Calculated properties

formula & system & method & remark & result \\
\hline
amorphous InZnO_x (In/Zn = 2/1) & O atom (of those within 4 Å) whose 1s level changes most at an O vacancy holding one H (charge -1; with two electrons trapped on metals) & LAK ΔSCF on r²SCAN geometries & not checked against measurements; a learned potential made the glass; without the cell's charged background, about 0.2 eV higher per unit of positive charge; most sites may ionize in a larger cell; some sites aren't minima in HSE06; some sites include a lasting rearrangement of the glass; most sites are probably less stable than at charge +1 & core-level O 1s binding-energy shift (relative to its element's mean in the defect-free film, mean over the 5 sites where it's bonded to 4 In) -0.01 eV \\
amorphous InGaO_x (In/Ga = 1/5) & O atom (of a hydroxyl; neighbours Ga at 1.84 Å (which has 4 O), Ga at 1.89 Å (5 O); H at 1.027 Å; 1.03 Å from the defect) at interstitial H (charge +1; as a hydroxyl; nearest metals Ga at 2.3 Å, Ga at 2.5 Å, In at 2.8 Å, Ga at 2.8 Å and In at 3.3 Å) & r²SCAN ΔSCF & a learned potential made the glass; includes a lasting rearrangement of the glass; without the cell's charged background, about 0.2 eV higher per unit of positive charge & core-level O 1s binding-energy shift (relative to its element's mean in the defect-free film) 1.04 eV \\
Hf0.5Zr0.5O2/SiO2 gate stack on Si(001) & O atom (bonded to 2 Si at 1.59 to 1.72 Å with an angle of 149°; 2.3 Å from the defect's centre; 1.4 Å into the amorphous SiO2 from the Si/SiO2 interface at the channel's lower face) at interstitial H (charge -1; 2.5 Å into the amorphous SiO2 from the SiO2/Hf0.5Zr0.5O2 interface nearest the channel's lower face) in a stack & HSE06 ΔSCF & atoms' shifts narrowly missed their lab check; one small model of the interface; atoms move off their sites & core-level O 1s binding-energy shift (relative to the mean line inside the amorphous SiO2 on the channel's upper face without the defect) -1.37 eV \\
aminated monoclinic HfO2(001) (bridging NH2: 3.8 nm⁻², bridging OH: 3.8 nm⁻²) & O atom (in OH; bonded to H, and to 2 Hf of the surface) of reacted H2O (split into OH (on Hf) and H (on N)), coverage 0.95 × 10¹⁴ cm⁻² & HSE06 ΔSCF on r²SCAN+rVV10 geometries & not checked against measurements; the surface is metastable, as it has a lower form; other products may be lower & core-level O 1s binding-energy shift (relative to O bonded to 2 H in gaseous H2O) -4.02 eV \\
amorphous HfO2 on amorphous InGa3Zn2O8 & O atom (bonded to 3 Hf at 2.08 to 2.21 Å; 2.4 Å from the defect's centre; 1.6 Å into the amorphous HfO2 from the interface) at an O vacancy (charge 0; 1.1 Å into the amorphous HfO2 from the interface) in a stack & r²SCAN ΔSCF on HSE06 geometries & atoms' shifts narrowly missed their lab check; one small model of the interface & core-level O 1s binding-energy shift (relative to the same atom without the defect) 0.10 eV \\
a-ZrO2 on a-Al2O3 & O atom (bonded to 3 Zr at 2.02 to 2.12 Å; 2.7 Å from the defect's centre; 4.3 Å into the amorphous ZrO2 from the interface) at an O vacancy (charge +1; spin moment 1 μB; 5.6 Å into the amorphous ZrO2 from the interface) in a stack & r²SCAN ΔSCF on HSE06 geometries & atoms' shifts narrowly missed their lab check; one small model of the interface; the mean of any spin-split line; includes a wider rearrangement of the stack & core-level O 1s binding-energy shift (relative to the mean line inside the amorphous ZrO2 without the defect) -0.14 eV \\
amorphous Ga-Zn oxide (Ga:Zn = 1:5) & O atom (neighbours Zn at 1.88 Å (which has 4 O), Zn at 1.95 Å (4 O), Zn at 1.99 Å (4 O), Zn at 2.02 Å (4 O); 2.68 Å from the defect) at an O vacancy with one H 2.3 Å away (charge -1; as H on metal; the missing O was bonded to 2 Ga and 1 Zn; the metals nearest to the vacant site are Ga at 1.6 Å, Ga at 1.8 Å, Zn at 2.5 Å, Zn at 2.9 Å and Zn at 3.3 Å) & r²SCAN ΔSCF & not checked against measurements; a learned potential made the glass; metals trap two of the electrons, and in HSE06 such forms are almost never as stable as charge +1; without the cell's charged background, about 0.2 eV higher per unit of positive charge & core-level O 1s binding-energy shift (relative to its element's mean in the defect-free film) -0.68 eV \\
amorphous InGaZnO4 with 6.9 OH per nm² & O atom (in C3H7AlO; bonded to C and Al, and to Ga of the surface) of the adsorbed product of the step O-H* + O-AlMe(OiPr)* → (O)2Al(OiPr)* + CH4 (earlier: AlMe2(OiPr) monomer binds at O-H and loses Me as CH4), coverage 0.86 per nm² & PBEsol ΔSCF on r²SCAN+rVV10 geometries & not checked against measurements; one small patch, and a learned potential made the glass; the surface is metastable, as it has a lower form; the product may have lower forms & core-level O 1s binding-energy shift (relative to O bonded to C and Al in gaseous AlMe2(OiPr)) 0.11 eV \\
amorphous SiO2 on amorphous InGaZnO4 & O atom (bonded to 2 Si at 1.63 to 1.66 Å with an angle of 131°; 1.5 Å from the defect's centre; 5.4 Å into the amorphous SiO2 from the interface) at interstitial H (charge +1; 4.1 Å into the amorphous SiO2 from the interface) in a stack & PBEsol ΔSCF on HSE06 geometries & atoms' shifts narrowly missed their lab check; one small model of the interface & core-level O 1s binding-energy shift (relative to the same atom without the defect) 1.55 eV; initial-state part of the O 1s shift (relative to the same atom without the defect) 1.72 eV; final-state (screening) part of the O 1s shift (relative to the same atom without the defect) -0.17 eV \\
amorphous In-Ga-Zn oxide (In:Ga:Zn = 3:2:1) & O atom (of a hydroxyl; neighbours Ga at 1.90 Å (which has 5 O), Zn at 1.95 Å (4 O), In at 2.65 Å (6 O); H at 1.002 Å; 1.0 Å from the defect) at interstitial H (charge -1; as a hydroxyl; nearest metals Ga at 2.4 Å, Ga at 2.5 Å, Zn at 2.5 Å, In at 2.7 Å and In at 2.7 Å) & r²SCAN ΔSCF & a learned potential made the glass; it may ionize in a larger cell; metals trap two of the electrons, and in HSE06 such forms are almost never as stable as charge +1; without the cell's charged background, about 0.2 eV higher per unit of positive charge & core-level O 1s binding-energy shift (relative to its element's mean in the defect-free film) 0.46 eV \\
amorphous In-Ga-Zn-O (In:Ga:Zn = 2:1:3) & O atom (neighbours Zn at 1.94 Å (which has 4 O), Ga at 2.01 Å (5 O), Zn at 2.12 Å (4 O), In at 2.33 Å (6 O); 3.14 Å from the defect) at an O vacancy (charge +2; the missing O was bonded to 2 Ga and 2 Zn; nearest metals Ga at 1.9 Å, Zn at 2.4 Å, Ga at 2.4 Å, Zn at 2.5 Å and Zn at 3.6 Å) & HSE06 ΔSCF on r²SCAN geometries & not checked against measurements; a learned potential made the glass; includes a lasting rearrangement of the glass; without the cell's charged background, about 0.2 eV higher per unit of positive charge & core-level O 1s binding-energy shift (relative to its element's mean in the defect-free film) 0.36 eV \\
amorphous InGaO_x (In/Ga = 1/2) & O atom (of a hydroxyl; neighbours In at 2.22 Å (which has 6 O), In at 2.24 Å (7 O), In at 2.35 Å (6 O); H at 0.984 Å; 0.98 Å from the defect) at interstitial H (charge +1; as a hydroxyl; nearest metals Ga at 2.4 Å, In at 2.6 Å, In at 2.7 Å, In at 2.9 Å and Ga at 3.1 Å) & HSE06 ΔSCF on r²SCAN geometries & a learned potential made the glass; without the cell's charged background, about 0.2 eV higher per unit of positive charge & core-level O 1s binding-energy shift (relative to its element's mean in the defect-free film) 0.95 eV \\
SiO2/strained-Si0.75Ge0.25(110) (in-plane lattice constant of Si) & O atom (bonded to 2 Si at 1.61 to 1.65 Å with an angle of 138°; 3.3 Å from the defect's centre; 0.4 Å into the amorphous SiO2 from the interface) at a Si dangling bond (backed by three Si, a centre of the Pb family) (charge 0; spin moment 1 μB; 1.0 Å into the Si0.75Ge0.25 from the interface) in a stack & HSE06 ΔSCF & atoms' shifts narrowly missed their lab check; one small model of the interface; the mean of any spin-split line & core-level O 1s binding-energy shift (relative to the same atom without the defect) 0.00 eV \\
HfO2/SiO2 on Si(001) & O atom (bonded to 3 Hf at 2.03 to 2.16 Å; 2.5 Å from the defect's centre; 3.4 Å into the amorphous HfO2 from the SiO2/HfO2 interface nearest the channel's upper face) at an O vacancy (charge 0; 2.7 Å into the amorphous HfO2 from the SiO2/HfO2 interface nearest the channel's upper face) in a stack & r²SCAN ΔSCF on HSE06 geometries & atoms' shifts narrowly missed their lab check; one small model of the interface; includes this model's interface dipole & core-level O 1s binding-energy shift (relative to the mean line inside the amorphous SiO2 on the channel's upper face without the defect) -1.65 eV \\
amorphous GaZnO_x (Ga/Zn = 2/1) & O atom (neighbours Ga at 1.83 Å (which has 4 O), Ga at 1.84 Å (4 O), Zn at 1.94 Å (4 O); 2.24 Å from the defect) at an O vacancy holding one H (charge +1; as H on metal; the missing O was bonded to 2 Ga and 1 Zn; nearest metals Ga at 1.6 Å, Zn at 2.4 Å, Ga at 2.4 Å, Ga at 3.1 Å and Ga at 3.1 Å) & HSE06 ΔSCF on r²SCAN geometries & not checked against measurements; a learned potential made the glass; without the cell's charged background, about 0.2 eV higher per unit of positive charge & core-level O 1s binding-energy shift (relative to its element's mean in the defect-free film) 0.36 eV \\
antiferrodistortive SrTiO3 & substitutional technetium impurity at the titanium site, charge +3, atom: O with 1 Tc at 1.86 Å, 1 Ti at 2.16 Å and 4 Sr at 2.75 to 2.90 Å, 1.9 Å from the defect & r²SCAN ΔSCF & such values missed their lab check; less sure, as charge may have moved towards the hole & core-level O 1s binding-energy shift (relative to the same site in the perfect crystal) 0.69 eV; core-level O 1s binding-energy shift (relative to the mean over O's sites in the perfect crystal) 0.70 eV; final-state (screening) part of the O 1s shift (relative to the same site in the perfect crystal) -0.51 eV \\
amorphous In-Ga-Zn-O (In:Ga:Zn = 3:1:2) & O atom (of those within 4 Å) whose 1s level changes most at interstitial H (charge -1) & r²SCAN ΔSCF & not checked against measurements; a learned potential made the glass; without the cell's charged background, about 0.2 eV higher per unit of positive charge; some sites aren't minima in HSE06; some sites include a lasting rearrangement of the glass; most sites probably have a lower form & core-level O 1s binding-energy shift (relative to its element's mean in the defect-free film, mean over 28 sites) -0.23 eV; core-level O 1s binding-energy shift (relative to its element's mean in the defect-free film, lowest of 28 sites) -0.82 eV; core-level O 1s binding-energy shift (relative to its element's mean in the defect-free film, highest of 28 sites) 0.31 eV \\
orthorhombic Hf0.5Zr0.5O2(100) on amorphous Al2O3 & added O atom (bonded to 3 Al at 1.76 to 1.86 Å; 3.4 Å into the amorphous Al2O3 from the interface) at interstitial O (charge -2; 3.4 Å into the amorphous Al2O3 from the interface) in a stack & PBEsol ΔSCF on HSE06 geometries & atoms' shifts narrowly missed their lab check; one small model of the interface; the alloy is an ordered stand-in; includes a wider rearrangement of the stack; a lower structure may be missing; includes this model's interface dipole & core-level O 1s binding-energy shift (relative to the mean line inside the orthorhombic Hf0.5Zr0.5O2 without the defect) -0.33 eV; initial-state part of the O 1s shift (relative to the mean line inside the orthorhombic Hf0.5Zr0.5O2 without the defect) -1.30 eV; final-state (screening) part of the O 1s shift (relative to the mean line inside the orthorhombic Hf0.5Zr0.5O2 without the defect) 0.97 eV \\
Si4O5N2/Si(001) interface & O atom (bonded to 2 Si at 1.61 to 1.64 Å with an angle of 152°; 3.4 Å from the defect's centre; 0.6 Å into the amorphous Si4O5N2 from the interface) at an O vacancy with added H (charge +1; 0.1 Å into the Si from the interface) in a stack & r²SCAN ΔSCF on HSE06 geometries & atoms' shifts narrowly missed their lab check; one small model of the interface & core-level O 1s binding-energy shift (relative to the same atom without the defect) 0.66 eV \\
low-cristobalite SiO2(101) with surface Si–CH3 species at an areal density of 4.9 nm⁻² & O atom (in O4Ru; bonded to Ru; one of 2 alike) of reacted RuO4 (turned into CH3O4Ru (with CH3 from the slab, on Si)), coverage 0.61 × 10¹⁴ cm⁻² & r²SCAN ΔSCF on r²SCAN+rVV10 geometries & not checked against measurements; other products may be lower; less sure, as electrons probably drifted into a level that the hole pulls down & core-level O 1s binding-energy shift (relative to O bonded to Ru in gaseous RuO4) -2.39 eV; final-state (screening) part of the O 1s shift (relative to O bonded to Ru in gaseous RuO4) -1.37 eV \\
hydroxylated β-Ga2O3(010) surface with 5.8 terminal and 5.8 bridging OH groups per nm² & O atom (in HOZn; bonded to H and Zn, and to Ga of the surface; accepting an H bond from O) of the adsorbed product of the step O-ZnEt* + H2O → O-Zn(OH)* + C2H6 (earlier: ZnEt2 binds at O-H and loses Et as C2H6), coverage 0.73 × 10¹⁴ cm⁻² & PBEsol ΔSCF on r²SCAN+rVV10 geometries & not checked against measurements; the product may have lower forms & core-level O 1s binding-energy shift (relative to O bonded to 2 H in gaseous H2O) -2.59 eV \\
amorphous In-Ga-Zn oxide (In:Ga:Zn = 2:3:1) & O atom (neighbours Ga at 1.85 Å (which has 4 O), Zn at 2.11 Å (5 O), In at 2.13 Å (6 O), In at 2.24 Å (6 O)), defect-free, quenched sample 3 & LAK ΔSCF on r²SCAN geometries & not checked against measurements; a learned potential made the glass & core-level O 1s binding-energy shift (relative to its element's mean in the defect-free film) -0.22 eV \\
amorphous GaZnO_x (Ga/Zn = 1/1) & O atom (neighbours Ga at 1.89 Å (which has 4 O), Ga at 1.90 Å (4 O), Ga at 1.99 Å (4 O), Zn at 2.48 Å (4 O); 2.62 Å from the defect) at an O vacancy (charge +2; the missing O was bonded to 1 Ga and 3 Zn; nearest metals Ga at 2.2 Å, Zn at 2.7 Å, Zn at 2.8 Å, Zn at 2.8 Å and Zn at 3.1 Å) & r²SCAN ΔSCF & not checked against measurements; a learned potential made the glass; includes a lasting rearrangement of the glass; without the cell's charged background, about 0.2 eV higher per unit of positive charge & core-level O 1s binding-energy shift (relative to its element's mean in the defect-free film) 1.24 eV \\
p(2×2) asymmetric-dimer phase of clean Si0.5Ge0.5(100) & O atom (bonded to 2 Si of the surface) of reacted RuO4 (split into ORu (on Ge and Si), 2 × O (on Ge and Si) and O (on Si)), coverage 0.82 × 10¹⁴ cm⁻² & PBEsol ΔSCF on r²SCAN+rVV10 geometries & not checked against measurements; one random arrangement of the alloy; other products may be lower & core-level O 1s binding-energy shift (relative to O bonded to Ru in gaseous RuO4) -3.00 eV \\
m-HfO2(001)/a-SiO2 heterostructure & O atom (bonded to 1 Si at 1.80 Å and 2 Hf at 2.03 to 2.12 Å; 3.4 Å from the defect's centre; at the interface) at an O vacancy (charge -2; 3.4 Å into the monoclinic HfO2 from the interface) in a stack & r²SCAN ΔSCF on HSE06 geometries & atoms' shifts narrowly missed their lab check; one small model of the interface & core-level O 1s binding-energy shift (relative to the same atom without the defect) -0.05 eV \\
amorphous In-Zn oxide (In:Zn = 1:1) & O atom (neighbours Zn at 1.95 Å (which has 4 O), Zn at 1.95 Å (4 O), In at 2.08 Å (6 O), In at 2.53 Å (5 O); 2.95 Å from the defect) at an O vacancy holding one H (charge -1; as H on metal; the missing O was bonded to 1 In and 2 Zn; nearest metals Zn at 1.7 Å, Zn at 1.9 Å, In at 2.1 Å, Zn at 3.3 Å and Zn at 3.5 Å) & HSE06 ΔSCF on r²SCAN geometries & not checked against measurements; a learned potential made the glass; it may ionize in a larger cell; metals trap two of the electrons, and in HSE06 such forms are almost never as stable as charge +1; without the cell's charged background, about 0.2 eV higher per unit of positive charge & core-level O 1s binding-energy shift (relative to its element's mean in the defect-free film) -0.03 eV \\
a-HfO2/1L-WSe2 heterostructure & O atom (bonded to 3 Hf at 2.14 to 2.23 Å; 5.1 Å from the defect's centre; 2.8 Å into the amorphous HfO2 from the interface) at interstitial H (charge -1; 1.2 Å into the amorphous HfO2 from the interface) in a stack & PBEsol ΔSCF on HSE06+D3(BJ) geometries & atoms' shifts narrowly missed their lab check; one small model of the interface & core-level O 1s binding-energy shift (relative to the same atom without the defect) -0.22 eV; initial-state part of the O 1s shift (relative to the same atom without the defect) -0.24 eV; final-state (screening) part of the O 1s shift (relative to the same atom without the defect) 0.02 eV \\
amorphous In-Ga-Zn-O (In:Ga:Zn = 1:3:2) & O atom (neighbours Ga at 1.93 Å (which has 4 O), Zn at 2.02 Å (4 O), Zn at 2.02 Å (4 O), In at 2.11 Å (4 O); 3.98 Å from the defect) at an O vacancy (charge 0; the missing O was bonded to 1 In, 2 Ga and 1 Zn; nearest metals In at 1.6 Å, Ga at 2.0 Å, Zn at 2.1 Å, Ga at 2.2 Å and Zn at 3.6 Å) & HSE06 ΔSCF on r²SCAN geometries & not checked against measurements; a learned potential made the glass & core-level O 1s binding-energy shift (relative to its element's mean in the defect-free film) 0.28 eV \\
amorphous In-Ga-Zn-O (In:Ga:Zn = 3:1:1) & O atom (of a hydroxyl; neighbours In at 2.13 Å (which has 5 O), In at 2.16 Å (5 O); H at 0.983 Å; 0.98 Å from the defect) at interstitial H (charge -1; as a hydroxyl; nearest metals In at 2.4 Å, In at 2.7 Å, In at 2.7 Å, In at 3.0 Å and Ga at 3.2 Å) & r²SCAN ΔSCF & a learned potential made the glass; the structure isn't a minimum in HSE06; it may ionize in a larger cell; metals trap two of the electrons, and in HSE06 such forms are almost never as stable as charge +1; without the cell's charged background, about 0.2 eV higher per unit of positive charge & core-level O 1s binding-energy shift (relative to its element's mean in the defect-free film) 1.27 eV \\
amorphous HfO2 on amorphous In3GaZn2O8 & O atom (bonded to 1 In at 2.02 Å and 2 Hf at 2.11 to 2.12 Å; 2.4 Å from the defect's centre; 0.3 Å into the amorphous In3GaZn2O8 from the interface) at an O vacancy (charge 0; 0.7 Å into the amorphous In3GaZn2O8 from the interface) in a stack & PBEsol ΔSCF on HSE06 geometries & atoms' shifts narrowly missed their lab check; one small model of the interface & core-level O 1s binding-energy shift (relative to the same atom without the defect) 0.16 eV; initial-state part of the O 1s shift (relative to the same atom without the defect) 0.25 eV; final-state (screening) part of the O 1s shift (relative to the same atom without the defect) -0.09 eV \\
amorphous GaZnO_x (Ga/Zn = 5/1) & O atom (neighbours Ga at 1.80 Å (which has 4 O), Ga at 1.82 Å (4 O), Zn at 1.97 Å (5 O)), sample 7, generated by quenching, no defect introduced & r²SCAN ΔSCF & not checked against measurements; a learned potential made the glass & core-level O 1s binding-energy shift (relative to its element's mean in the defect-free film) -0.35 eV \\
amorphous In-Ga-Zn-O (In:Ga:Zn = 1:3:6) & O atom (neighbours Ga at 1.83 Å (which has 4 O), Zn at 1.90 Å (4 O), Zn at 2.08 Å (4 O); 2.6 Å from the defect) at an O vacancy with one H 2.5 Å away (charge -1; as H on metal; the missing O was bonded to 1 Ga and 2 Zn; the metals nearest to the vacant site are Zn at 1.3 Å, Ga at 1.7 Å, Ga at 2.8 Å, Zn at 2.9 Å and Zn at 3.4 Å) & r²SCAN ΔSCF & not checked against measurements; a learned potential made the glass; metals trap two of the electrons, and in HSE06 such forms are almost never as stable as charge +1; without the cell's charged background, about 0.2 eV higher per unit of positive charge & core-level O 1s binding-energy shift (relative to its element's mean in the defect-free film) -0.52 eV \\